Simulation summary

We ran HISS on tetragonal Pb3 Se4 Sn1 (110) (space group P4/mmm) (15.1-Å-thick slab) and found that its EA is 3.65 eV.

We ran GGA-PBEsol on triclinic Ag1 Au2 Cu3 In8 (space group P1) and found that its DOS within ~0.4 eV of EF is 0.363 states/eV per atom and its ΔH_mix relative to AuAg2In4 (C2/m) and AuCu2In4 (C2/m) is 7.305 meV atom⁻¹.

We ran HSE on TiPd7Cu4 (space group P-3m1) and found that its calculated band-gap energy is 0.00 eV.

We ran v2-sregTM on orthorhombic Al2 Ge1 Sn1 Sr3 (100) (space group Imm2) (10.8-Å-thick slab) and found that its calculated band-gap energy is 0.00 eV.

We ran r²SCAN on trigonal ordered TaW4.5Mo0.5 (10-10) (space group P-3m1) (11.6-Å-thick slab) and found that its DOS within ~0.2 eV of EF is 0.524 states/eV per atom.

We ran SevenNet-0 (machine-learned potential) on monoclinic Ba1 Cd2 K2 Te4 (space group C2/m) and found that its Voigt–Reuss–Hill shear modulus is 4.66 GPa, its Hill-averaged Young's modulus is 12.40 GPa, its VRH Poisson's ratio is 0.331, its longitudinal sound velocity vl (polycrystalline) is 2.045 km s⁻¹, its S-wave velocity of the polycrystalline material is 1.028 km s⁻¹ and its Debye temperature from elastic constants is 100.5 K.

We ran MACE-MPA-0 (machine-learned potential) on ZnGe2O5 (space group C2/c) and found that its volume is 11.8 Å³ per atom.

We ran r²SCAN on a neutral C vacancy (site 4 of 5) in Zr2Ta4C5Si (space group Pm) (24-atom cell) and found that its DOS within ~0.4 eV of EF is 0.319 states/eV per atom.

We ran HSE on a Sn-on-Ge substitution (site 1 of 2) in tetragonal Bi1 Ge5 La8 (space group I-4) (on 1 of 10 sublattice sites) and found that its substitutional energy is 0.18 eV.

When monoclinic Co1 O4 V1 (001) (space group C2/m) (17.8-Å-thick slab) is calculated with r²SCAN, the surface energy γ is 1.00 J m-2.

When monoclinic Al1 In1 P1 Sb1 (space group Cc) is calculated with DFT-LDA (remark: doubtful: it includes the strain energy of another functional's geometry), the E_f is -0.23 eV/atom.

We ran MEAM (force field) on monoclinic Cu7 Pt3 (010) (space group C2/m) (5.6-Å-thick slab) and found that its surface energy γ is 1.73 J m-2.

When monoclinic In2 Nb5 (100) (space group C2/m) (5.0-Å-thick slab) is calculated with r2SCAN+SOC (remark: doubtful), the DOS within ~0.2 eV of EF is 1.137 states/eV per atom.

When tetragonal Al3 Cu1 Pd4 (110) (space group P4/mmm) (6.4-Å-thick slab) is calculated with r²SCAN, the workfunction is 4.82 eV.

When tetragonal Al4 Ti2 Y1 (100) (space group I4/mmm) (6.8-Å-thick slab) is calculated with BLYP (remark: doubtful: it includes the strain energy of another functional's geometry), the surface energy γ is 1.15 J m-2.

When orthorhombic Au2 Ni3 Pd1 Ta2 (space group C222) is calculated with GGA-PBEsol, the E_f is -0.23 eV/atom.

When monoclinic Cu2 Ni1 Sn4 (010) (space group C2/m) (4.1-Å-thick slab) is calculated with HSE12 (remark: doubtful: it includes the strain energy of another functional's geometry), the surface energy γ is 0.86 J m-2.

When a (11-20)-oriented film of Ni1 Sn1 (t ≈ 14 Å, outermost Sn atoms replaced with Ge) is calculated with GGA-PBEsol, the DOS within ~0.2 eV of EF is 0.571 states/eV per atom.

When rhombohedral Cr9 Mo1 W3 (space group R3m) is calculated with r²SCAN, the mass density is 11.09 g/cm³, the mean nearest-neighbor separation is 2.448 Å, the lattice parameter a is 4.719 Å, the unit-cell edge length c is 25.99 Å, the average nearest-neighbor distance around W (CN = 15) is 2.805 Å and the average nearest-neighbor distance around Mo (CN = 15) is 2.807 Å.

We ran r²SCAN on a Cu-on-Si substitution in tetragonal diplatinum silicide (space group I4/mmm) (on 1 of 8 sublattice sites) (remark: doubtful: the cell's symmetry or starting geometry may have kept it from a lower structure) and found that its lattice parameter a is 4.025 Å, its unit-cell edge length c is 5.692 Å and its relative change in mean atomic volume is -0.522 %.

When monoclinic Bi1 La1 Se4 Tl2 (space group P2/m) is calculated with HSE, the hole effective mass (harmonic mean over directions) is 0.349 m0.

When cubic Au1 In1 Sb1 (110) (space group F-43m) (9.4-Å-thick slab) is calculated with r2SCAN+SOC (remark: doubtful), the DOS within ~0.2 eV of EF is 0.470 states/eV per atom.

We ran HSE on tetragonal Pb1 Pd4 Sc4 Sn1 (space group P4/m) and found that its calculated band-gap energy is 0.00 eV.

When monoclinic Ge2 Sb1 Se3 (space group P21/m) is calculated with DFT-LDA, the DOS within ~0.4 eV of EF is 0.219 states/eV per atom.